First-principles data

r²SCAN run on Si(SeO3)2 [P21/c] finished: elastic constant C44 = 68.9 GPa, elastic constant C55 = 52.2 GPa, elastic constant C66 = 30.5 GPa, elastic constant C15 = 10.8 GPa, elastic constant C25 = 3.8 GPa, elastic constant C35 = 3.7 GPa
r²SCAN run on LaMg3Ni8 [R3m] finished: intraband plasma frequency = 2.57 eV, Fermi velocity v_F (rms) = 2.11 ×10⁵ m/s, resistivity–mean free path product (ρλ) = 18.7 ×10⁻¹⁶ Ω m², minimum unscreened plasma frequency = 1.75 eV, ω_p,max = 2.89 eV, resistivity–mean free path product along the best axis = 15.6 ×10⁻¹⁶ Ω m²